* C14H12CoN2O10 [P-1]: r2SCAN+rVV10 net magnetization 0.08 μB per atom
* NdOI [P4/nmm]: optB88-vdW+U net magnetization 1.00 μB per atom
* Fe<sub>2</sub>WCSn [P4/mmm]: r2SCAN+SOC net magnetization 0.79 μB per atom
* Fe<sub>6</sub>N [P-31m]: OFR2 net magnetization 1.84 μB per atom
* YFeO<sub>3</sub> [Imma]: BEEF-vdW net magnetization 0.75 μB per atom
* Ti<sub>3</sub>Ag<sub>3</sub>Au [Cmcm], 56% unlike-species pairs, Cmcm ordering: DFT-PBEsol net magnetization 0.05 μB per atom
* Na4Mn3ZnF12 [Im-3m]: DFT (r2SCAN) net magnetization 0.25 μB per atom
* HfZrMoTiO<sub>8</sub> [P222]: mTASK net magnetization 0.17 μB per atom
* LaYMnRh2 [Pmmm]: optPBE-vdW net magnetization 0.75 μB per atom
* ScHfIrCo [F-43m], -1% (110) biaxial strain: MS-PBEl net magnetization 0.26 μB per atom
* MnFe14Si [Cmmm], +2.25% uniaxial strain along [100], other dimensions held: DFT (r2SCAN) net magnetization 2.30 μB per atom
* Mg<sub>5</sub>Pd<sub>4</sub>Fe [P4/mmm]: DFT (LDA) net magnetization 0.24 μB per atom